Calculated properties

When YLuF6 (Fm-3m) is calculated with WC (remark: doubtful: it includes the strain energy of another functional's geometry), the energy of mixing from LuF3 and YF3 in the Pm-3m structure is -0.314 meV/atom.